Simulation summary

At the r2SCAN meta-GGA level, an O atom (bonded to 1 In and 2 Ga; 3.33 Å from the defect) at an O vacancy holding one H (charge -1; as H on metal; the missing O was bonded to 2 In and 1 Zn; nearest metals Zn at 1.7 Å, In at 1.7 Å, In at 2.3 Å, Zn at 3.2 Å and In at 3.3 Å) in a-InGaZnO4 at a low density of 5.53 g/cm³ (remark: such values missed their lab check; a learned potential made the glass; metals trap two of the electrons, and in HSE06 such forms are almost never as stable as charge +1) shows a quadrupole coupling C_Q of ¹⁷O of 5.53 MHz and a field-gradient asymmetry η of 0.43.